We ran PBE on Si₂CGe [R3m] and found that its density of states within about 0.2 eV of the Fermi level is 0.239 states/eV per atom and its mean Fermi velocity is 8.147 10⁵ m/s.
We ran PBE on a slab model of the (001) surface of Ag₂CuAl₂ (~9 Å thick ({110} of the parent tetragonal lattice), outermost Ag replaced by Pt) and found that its density of states within about 0.2 eV of the Fermi level is 0.412 states/eV per atom.
We ran LDA on a (001)-oriented cubic VC surface (16.5 Å thick film) and found that its density of states within about 0.2 eV of the Fermi level is 0.558 states/eV per atom.
We ran PBEsol on a (111)-oriented PdRu₃ surface [Pm3̄m] (4.4 Å thick film) (remark: doubtful) and found that its density of states within about 0.2 eV of the Fermi level is 1.484 states/eV per atom.
When a (001)-oriented EuO surface [Fm3̄m] (5.1 Å thick film) is calculated with PBEsol (remark: doubtful), the density of states within about 0.2 eV of the Fermi level is 0.911 states/eV per atom and the spin polarisation near the Fermi level is 90.58 %.
We ran PBEsol on a (101̄0)-oriented CoFe surface [R3̄m] (3.6 Å thick film) (remark: doubtful) and found that its density of states within about 0.2 eV of the Fermi level is 1.206 states/eV per atom and its spin polarisation near the Fermi level is -65.75 %.
When a (112̄0)-oriented PdNiIn₃ surface [P3m1] (4.4 Å thick film) is calculated with r²SCAN, the density of states within about 0.2 eV of the Fermi level is 0.487 states/eV per atom.
We ran PBEsol on a (101̄0)-oriented TaN surface [P6₃/mmc] (12.5 Å thick film) and found that its density of states within about 0.2 eV of the Fermi level is 0.291 states/eV per atom.
When the (110) surface of FeAl [Pm-3m] (6.0 Å film) is calculated with PW91, the density of states within about 0.2 eV of the Fermi level is 1.232 states/eV per atom, the spin polarisation near the Fermi level is -68.70 % and the largest spin moment on one atom is 1.704 μB.
When a (110)-oriented CoNiSi₄ surface [I4₁/amd] (7.6 Å thick film) is calculated with LDA, the density of states within about 0.2 eV of the Fermi level is 0.390 states/eV per atom.
When a (111)-oriented body-centered cubic Ta surface (10.4 Å thick film) is calculated with PBEsol, the density of states within about 0.2 eV of the Fermi level is 1.092 states/eV per atom.
When the (010) surface of Zr4CN [Cmmm] (7.7 Å film) is calculated with optB86b-vdW, the density of states within about 0.2 eV of the Fermi level is 0.841 states/eV per atom.
When a slab model of the (111) surface of YIn₃ (~11 Å thick, outermost In replaced by Tl) is calculated with PBE (remark: doubtful), the density of states within about 0.2 eV of the Fermi level is 0.599 states/eV per atom.
We ran PBEsol on a (100)-oriented ordered W₀.₅Mo₀.₅Si₂ surface [C2/m] (11.7 Å thick film) and found that its density of states within about 0.2 eV of the Fermi level is 0.415 states/eV per atom.
When a two-dimensional (2D) nanosheet of Hf₂ZrSe₄Te₂ [C2/m] (1 layer thick) is calculated with vdW-DF-cx (remark: doubtful), the density of states within about 0.2 eV of the Fermi level is 0.137 states/eV per atom.
We ran r²SCAN on a sheet of CdI2-type FeBr2 [P-3m1] (5 layers) and found that its density of states within about 0.2 eV of the Fermi level is 0.816 states/eV per atom, its spin polarisation near the Fermi level is -100 % and its largest spin moment on one atom is 3.577 μB.
When a slab model of the (110) surface of SrAg₂ (thickness t ≈ 8 Å) is calculated with PBE, the density of states within about 0.2 eV of the Fermi level is 0.491 states/eV per atom.
When ZrTiSe4 [P2/m] is calculated with LDA, the density of states within about 0.2 eV of the Fermi level is 0.230 states/eV per atom.
When a (010)-oriented CoAuSi₂ surface [Pmc2₁] (12.0 Å thick film) is calculated with PBE, the density of states within about 0.2 eV of the Fermi level is 0.582 states/eV per atom.
We ran r²SCAN on a (112̄0)-oriented BaAu₂ surface [P6/mmm] (12.0 Å thick film) (remark: doubtful) and found that its density of states within about 0.2 eV of the Fermi level is 0.250 states/eV per atom.
When the (001) surface of CaC2 [Cmcm] (11.9 Å film) is calculated with LDA, the density of states within about 0.2 eV of the Fermi level is 0.276 states/eV per atom.
We ran PBE on the (100) surface of LaRhGe3 [I4mm] (4.5 Å film) and found that its density of states within about 0.2 eV of the Fermi level is 0.763 states/eV per atom.
We ran PBEsol on NaCl-type HoBi (remark: doubtful) and found that its density of states within about 0.2 eV of the Fermi level is 2.719 states/eV per atom and its spin polarisation near the Fermi level is -87.09 %.
When AlBSb₂ [R3m] is calculated with PBEsol, the density of states within about 0.2 eV of the Fermi level is 0.078 states/eV per atom.